VHfN₂ (space group P4/mmm), FM state by PBEsol -> N(E) within ~0.4 eV of EF 0.689 states/eV per atom, spin polarization ratio near the Fermi energy 32.27 %, maximum local spin moment 0.830 Bohr magnetons
NbLiS₂ (space group P6̄m2), (0001) in-plane biaxial strain of -1.5%, no out-of-plane cell relaxation by LAK -> N(E) within ~0.4 eV of EF 0.306 states/eV per atom
La2Ni4Zn3Ge3 (space group P6/mmm), +2.4% biaxial strain in the (0001) plane by r2SCAN -> N(E) within ~0.4 eV of EF 0.550 states/eV per atom
Mo₈N₅ (space group P4̄m2), with the lattice vectors of Ti₈N₅ by r2SCAN -> N(E) within ~0.4 eV of EF 0.558 states/eV per atom
Ru₇Nb₄Ta₃ (space group P4mm), (001) plane strained biaxially by +2.25% by PBEsol -> N(E) within ~0.4 eV of EF 1.033 states/eV per atom
Ni₉Mo₂Ti (space group R3m), uniaxial strain ε = +1% along [0001] by PBE -> N(E) within ~0.4 eV of EF 0.851 states/eV per atom
W2VCrN4 (space group Pmm2), +2% uniaxial strain along [100], other dimensions held by optB88-vdW -> N(E) within ~0.4 eV of EF 0.558 states/eV per atom
TaZr₂HfTe₈ (space group P2/m) by PBE+D3(BJ) -> N(E) within ~0.4 eV of EF 0.426 states/eV per atom
V₃HfO₈ (space group Immm) by PBE -> N(E) within ~0.4 eV of EF 0.484 states/eV per atom, spin polarization ratio near the Fermi energy 95.18 %
MoWB₄ (space group P3̄m1), P3̄m1 atomic arrangement with 0% mixed pairs by SCAN -> N(E) within ~0.4 eV of EF 0.268 states/eV per atom
IrNi3Ge4 (space group P21/m) by PBE -> N(E) within ~0.4 eV of EF 0.366 states/eV per atom
Mo₂Ti₂SeTe₇ (space group P3m1) by rSCAN -> N(E) within ~0.4 eV of EF 0.372 states/eV per atom
Mo₂WNbS₈ (space group Cm), uniaxial strain ε = +2.4% along [010] by PBE+D3(BJ) (remark: doubtful: the average over energy may be far from the value at the Fermi level itself, and can even change the other way) -> N(E) within ~0.4 eV of EF 0.234 states/eV per atom
SbB₅N₆ (space group P3m1) by r²SCAN+D3(BJ)-ATM+SOC -> N(E) within ~0.4 eV of EF 0.039 states/eV per atom
Ni₈CoFe₃ (space group P2/m), uniaxial strain ε = +0.75% along [001] by LDA -> N(E) within ~0.4 eV of EF 0.824 states/eV per atom, spin polarization ratio near the Fermi energy -58.44 %, maximum local spin moment 3.020 Bohr magnetons
orthorhombic NiTiSi (space group Pnma), (001) plane strained biaxially by +1% by LDA -> N(E) within ~0.4 eV of EF 0.522 states/eV per atom, strain energy 2.844 meV/atom, average in-plane stress (σxx + σyy)/2 (tensile > 0) 3.504 GPa
Cu₃YBa₂O₈ (space group P4/mmm), (100) plane strained biaxially by +0.75% by r2SCAN -> N(E) within ~0.4 eV of EF 0.462 states/eV per atom, strain energy 0.677 meV/atom, average in-plane stress (σxx + σyy)/2 (tensile > 0) 1.405 GPa
NbIr₂RuO₈ (space group Imm2), shear strain of +3% between the [100] and [010] directions by r2SCAN -> N(E) within ~0.4 eV of EF 0.389 states/eV per atom
Ti₄Hf₃N₇ (space group R3̄m) by SCAN -> N(E) within ~0.4 eV of EF 0.362 states/eV per atom
IrRuW₂O₈ (space group Cmm2) by r2SCAN (remark: doubtful) -> N(E) within ~0.4 eV of EF 0.317 states/eV per atom
Al₅Mo (space group P6₃22), uniaxial strain ε = -2% along [0001] by r2SCAN -> N(E) within ~0.4 eV of EF 0.183 states/eV per atom, strain energy 5.359 meV/atom, uniaxial stress (tension positive) -5.807 GPa
Al₃B₅Sb₈ (space group Pm) by r2SCAN -> N(E) within ~0.4 eV of EF 0.218 states/eV per atom
Pb₃Si₄C₅Ge₂ (space group Cm), with the lattice vectors of Sn₃Si₄C₅Ge₂ by PBEsol -> N(E) within ~0.4 eV of EF 0.237 states/eV per atom
VMgPBr (space group P4/mmm) by revPBE (remark: doubtful) -> N(E) within ~0.4 eV of EF 0.640 states/eV per atom
Co₂Li (space group P6₃/mmc), NM calculation by PBEsol (remark: doubtful) -> N(E) within ~0.4 eV of EF 1.602 states/eV per atom
Mo4Cr2CN5 (space group P3m1) by r2SCAN -> N(E) within ~0.4 eV of EF 0.522 states/eV per atom
GaAlNAs (space group P1), Cm atomic arrangement with 67% mixed pairs by AM05 -> N(E) within ~0.4 eV of EF 0.131 states/eV per atom
Al₁₀MoW (space group P312), external pressure of 8 GPa by PBEsol -> N(E) within ~0.4 eV of EF 0.179 states/eV per atom
Zn₅Ni₅CaSr (space group Cmm2), uniaxial strain ε = -1.5% along [100] by TPSS -> N(E) within ~0.4 eV of EF 0.530 states/eV per atom, strain energy 2.490 meV/atom, uniaxial stress (tension positive) -1.935 GPa
Ga₂NP (space group P3m1) by rev-vdW-DF2 -> N(E) within ~0.4 eV of EF 0.196 states/eV per atom
Fe₃Mo₃ZrGe₆ (space group Cmm2) by PBEsol (remark: not the ground state) -> N(E) within ~0.4 eV of EF 0.603 states/eV per atom, spin polarization ratio near the Fermi energy -23.08 %, maximum local spin moment 2.396 Bohr magnetons
W₂GeSiO₈ (space group P3m1), with the lattice vectors of Hf₂GeSiO₈ by PW91 (remark: doubtful) -> N(E) within ~0.4 eV of EF 0.320 states/eV per atom